## monoclinic Sn2Pb2HgTe5 [Cm]
PBEsol results
mean distance from the Te site to its 6 nearest neighbours: 3.149 Å

## monoclinic Mg2Pb3GeSn2Te8 [C2/m]
HSE06 results
mean distance from the Te site to its 6 nearest neighbours: 3.141 Å

## monoclinic BaSrPb2Te4 [P2/m]
r2SCAN results
mean distance from the Te site to its 6 nearest neighbours: 3.364 Å

## monoclinic Sc4SiGeTe2 [P2/m]
r2SCAN results
mean distance from the Te site to its 6 nearest neighbours: 2.997 Å

## monoclinic BaGd2Te3 [C2/m]
PBEsol results
mean distance from the Te site to its 6 nearest neighbours: 3.198 Å

## monoclinic Na2LaYTe4 [P2/m]
HSE06 results
mean distance from the Te site to its 6 nearest neighbours: 3.216 Å

## Ca5Te4Se [C2/m]
r2SCAN results
mean distance from the Te site to its 6 nearest neighbours: 3.177 Å

## monoclinic La4SbP2Te [P2/m]
r2SCAN results
mean distance from the Te site to its 6 nearest neighbours: 3.272 Å

## ZnTeSe4 [P2/c]
PBEsol results
mean distance from the Te site to its 6 nearest neighbours: 2.944 Å

## Pb6CdSnTe8 [P2/m]
r2SCAN results
mean distance from the Te site to its 6 nearest neighbours: 3.231 Å